DFT results

| crystal | symmetry | case | functional | result |
|---|---|---|---|---|
| monoclinic MoTe4Ti | C2/m | isolated sheet, 1L nanosheet | rev-vdW-DF2 | mean nearest-neighbour distance 2.747 angstrom; out-of-plane distance between the outermost atoms 3.632 angstrom; cell parameter a 3.577 angstrom; b lattice parameter 6.276 angstrom |
| 2H-LaBr2 | P63/mmc | sheet, 2 layers | PBE+D3(BJ) | mean nearest-neighbour distance 3.035 angstrom; out-of-plane distance between the outermost atoms 10.72 angstrom; average spacing between adjacent layers 6.877 angstrom |
| trigonal CdS2Zn | P3m1 | (11-20) slab, 5.9 Å slab | DFT-PBEsol | mean nearest-neighbour distance 2.325 angstrom; separation of the film's two opposite outermost atomic planes 4.391 angstrom; min. internuclear distance 2.241 angstrom |
| cerium monotelluride | - | (001)-oriented film, around 12 angstroms thick, outermost tellurium swapped out for sulfur | DFT-PBEsol | mean nearest-neighbour distance 2.924 angstrom; out-of-plane distance between the outermost atoms 9.229 angstrom; nearest-neighbour separation between a substitutional atom and the host film 2.828 angstrom |